When Li2CdSiS4 in Pmn21 is calculated with r2SCAN, the powder d_eff is 3.76 pm/V, the max. d_SHG (all polarizations parallel) is 7.11 pm/V and the nonlinear optical Miller delta δM is 0.100 pm/V.
When LuP3O9 in Cc is calculated with r2SCAN, the powder d_eff is 0.44 pm/V, the max. d_SHG (all polarizations parallel) is 0.72 pm/V and the nonlinear optical Miller delta δM is 0.137 pm/V.